First-principles data

formula	symmetry	functional	result
Ba4PdTeI2	P2/m	r2SCAN+rVV10	barium 5p occupation number per atom 6.0; barycentre of the filled part of the Ba 5p band referenced to the Fermi energy -14.76 eV; palladium 4d occupation number per atom 9.7; barycentre of the filled part of the Pd 4d band referenced to the Fermi energy -2.94 eV; tellurium 5s occupation number per atom 1.9; barycentre of the filled part of the Te 5s band referenced to the Fermi energy -11.71 eV
F4SnZn	No. 2	r2SCAN	zinc 3d occupation number per atom 10; band center ε_3d − E_VBM of occupied Zn states -4.33 eV; tin 5s occupation number per atom 1.7; band center ε_5s − E_VBM of occupied Sn states -3.42 eV; tin 5p occupation number per atom 0.8; band center ε_5p − E_VBM of occupied Sn states -3.92 eV
BiLa5Ru2	No. 140	r2SCAN	lanthanum 5d occupation number per atom 2.1; barycentre of the filled part of the La 5d band referenced to the Fermi energy -2.04 eV; lanthanum 4f occupation number per atom 0.2; barycentre of the filled part of the La 4f band referenced to the Fermi energy -1.86 eV; ruthenium 4d occupation number per atom 7.3; barycentre of the filled part of the Ru 4d band referenced to the Fermi energy -2.29 eV
Mg2ZrRh3	P4/mmm	r2SCAN	zirconium 4d occupation number per atom 2.9; barycentre of the filled part of the Zr 4d band referenced to the Fermi energy -3.06 eV; rhodium 4d occupation number per atom 8.6; barycentre of the filled part of the Rh 4d band referenced to the Fermi energy -2.38 eV
CoGd2I2Si	No. 156	r2SCAN+rVV10	gadolinium 5d occupation number per atom 2.1; gadolinium 4f occupation number per atom 7.1; barycentre of the filled part of the Gd 4f band referenced to the Fermi energy -5.24 eV; cobalt 3d occupation number per atom 7.9; barycentre of the filled part of the Co 3d band referenced to the Fermi energy -1.53 eV; silicon 3p occupation number per atom 3.1
C4H6N4O7	No. 2	r2SCAN+rVV10	carbon 2p occupation number per atom 2.5; band center ε_2p − E_VBM of occupied C states -4.99 eV; hydrogen 1s occupation number per atom 0.6; band center ε_1s − E_VBM of occupied H states -5.59 eV; oxygen 2p occupation number per atom 4.3; band center ε_2p − E_VBM of occupied O states -3.84 eV
ordered HfGa0.5Al0.5	No. 11	r2SCAN	hafnium 5d occupation number per atom 3.1; barycentre of the filled part of the Hf 5d band referenced to the Fermi energy -1.80 eV; gallium 4s occupation number per atom 1.0; barycentre of the filled part of the Ga 4s band referenced to the Fermi energy -7.11 eV; gallium 4p occupation number per atom 2.4; barycentre of the filled part of the Ga 4p band referenced to the Fermi energy -3.05 eV
Ca3Rh8In	R3m	r2SCAN	rhodium 4d occupation number per atom 8.4; barycentre of the filled part of the Rh 4d band referenced to the Fermi energy -2.28 eV; indium 5s occupation number per atom 1.2; barycentre of the filled part of the In 5s band referenced to the Fermi energy -6.35 eV; indium 5p occupation number per atom 2.1; barycentre of the filled part of the In 5p band referenced to the Fermi energy -3.18 eV
La5Sc4Ag4	I4/m	r2SCAN	silver 4d occupation number per atom 9.7; barycentre of the filled part of the Ag 4d band referenced to the Fermi energy -5.24 eV
Ge4InRhY4	No. 12	r2SCAN	indium 5p occupation number per atom 2.1; barycentre of the filled part of the In 5p band referenced to the Fermi energy -3.23 eV; germanium 4s occupation number per atom 1.3; barycentre of the filled part of the Ge 4s band referenced to the Fermi energy -9.04 eV; germanium 4p occupation number per atom 2.9; barycentre of the filled part of the Ge 4p band referenced to the Fermi energy -3.02 eV
ordered Ba0.5Sr2.5As2	No. 12	r2SCAN+rVV10	barium 5p occupation number per atom 6.0; band center ε_5p − E_VBM of occupied Ba states -14.01 eV; arsenic 4s occupation number per atom 1.8; band center ε_4s − E_VBM of occupied As states -9.95 eV; arsenic 4p occupation number per atom 4.9; band center ε_4p − E_VBM of occupied As states -1.94 eV
CsGeS4Sm	No. 19	r2SCAN+rVV10	cesium 5p occupation number per atom 6.0; band center ε_5p − E_VBM of occupied Cs states -7.37 eV; samarium 5d occupation number per atom 1.7; germanium 4s occupation number per atom 1.1; band center ε_4s − E_VBM of occupied Ge states -9.71 eV; germanium 4p occupation number per atom 2.2